Computed values

Hf-Rh-Ir-Sn compound HfRhIrSn (space group I-4m2, no. 119); DFT-r2SCAN; 5s orbital population per Sn atom (occupied states): 1.2; occupied Sn 5s band centre relative to EF: -9.30 eV; 5p orbital population per Sn atom (occupied states): 2.8; occupied Sn 5p band centre relative to EF: -4.72 eV
Y4ZnSe2S (space group P2/m, no. 10); DFT-r2SCAN; 3p orbital population per S atom (occupied states): 4.7; occupied S 3p band centre relative to EF: -5.05 eV
Sr-Zn-Sn compound Sr3Zn4Sn2 (space group C2/m, no. 12); DFT-r2SCAN; 3d orbital population per Zn atom (occupied states): 10; occupied Zn 3d band centre relative to EF: -7.43 eV; 5s orbital population per Sn atom (occupied states): 1.7; occupied Sn 5s band centre relative to EF: -7.29 eV; 5p orbital population per Sn atom (occupied states): 4.2; occupied Sn 5p band centre relative to EF: -1.86 eV
Ti-Ni-Al compound TiNi6Al3 (space group P2_1/m, no. 11); DFT-r2SCAN; 3d orbital population per Ti atom (occupied states): 2.9; occupied Ti 3d band centre relative to EF: -2.62 eV; 3d orbital population per Ni atom (occupied states): 8.9; occupied Ni 3d band centre relative to EF: -2.35 eV; 3p orbital population per Al atom (occupied states): 2.5; occupied Al 3p band centre relative to EF: -4.48 eV